TASK run on Al_Hf defect near the interface between amorphous HfO2 and the amorphous InGaZn4O7 beneath it, d = 1.0 Å from interface 1 into a-HfO2, local coordination 5 × O (remark: one site in one model; the glass itself may hold the carrier; involves a charge at which the stack's own anions bond to each other; not converged with the cell's size; the same calculation in HSE06 missed its lab check) finished: E(+1/-1) − EV, with EV of amorphous InGaZn4O7 = 0.26 eV
TASK run on fluorine interstitial near the heterointerface of an amorphous Al2O3 film on amorphous InGaZn4O7, at a depth of 7.0 Å in amorphous InGaZn4O7 from interface 1, first shell of 1 In + 1 Zn for defect charge +1 and 1 In + 1 Zn for -1 (remark: one site in one model; a metastable level in HSE06; the glass itself may hold the carrier; the same calculation in HSE06 missed its lab check) finished: E(0/-1) − EV, with EV of amorphous InGaZn4O7 = 0.02 eV